W2CrNaO8 (P2/c, #13) | r2SCAN+U | enthalpy of formation -2.3 eV per atom
Mo2Tl3NaO8 (P-3m1, #164) | r2SCAN meta-GGA | enthalpy of formation -1.8 eV per atom
Ga9Ir3Sr2 (C2/c, #15) | r2SCAN meta-GGA | enthalpy of formation -0.6 eV per atom
KPbLaCl6 (P42nm) | r2SCAN+rVV10 | enthalpy of formation -2.2 eV per atom
Sc4Zn2In5 (P2/m) | r2SCAN meta-GGA | enthalpy of formation -0.5 eV per atom
ordered Ba0.75Ca0.25S (P4/mmm, #123) | r2SCAN+rVV10 | enthalpy of formation -2.4 eV per atom
HfZrRh (Cmcm) | r2SCAN meta-GGA | enthalpy of formation -0.6 eV per atom
PbRh2Se4O12 (P1, #1) | r2SCAN meta-GGA | enthalpy of formation -0.9 eV per atom